Formula; Space group; System; Functional; Calculated lowest direct bandgap [eV]
ordered InSe0.5S0.5; Pmn2_1; -; HSE06@PBE; 2.161
ordered In0.5Ga0.5S; R3m; nanosheet, layer count 2; HSE06@PBE; 2.302